DFT results

[DFT-PBEsol] HfZr5C4 [C2/m, no. 12]: volume = 15.1 Å3/atom
[MACE-MPA-0 (machine-learned potential)] Cd2HgZn2Se5 [R3m, no. 160]: volume = 27.6 Å3/atom